Compound & Case & Theory & Remark & E$_{b}$(H) referenced to H interstitial 6.0 Å inside a-InGaZnO$_{4}$, bound > 0, E$_{F}$ = E$_{V}$ of a-InGaZnO$_{4}$ [eV] & E$_{bind}$ (> 0 if bound) relative to interstitial H 6.0 Å into amorphous InGaZnO$_{4}$, E$_{F}$ at mid-gap (a-InGaZnO$_{4}$) [eV] & Binding energy of H relative to interstitial H at 6.0 Å into the amorphous InGaZnO$_{4}$, positive for bound, E$_{F}$ at the a-InGaZnO$_{4}$ CBM [eV] \\
\hline
Si on Ga's site with added H near the interface of amorphous SiO2 on amorphous InGaZnO4 & 2.5 Å into the amorphous InGaZnO4 from interface 1 & DFT-HSE06 & one site in one model; not checked against measurements & -0.37 & -0.37 & -0.37 \\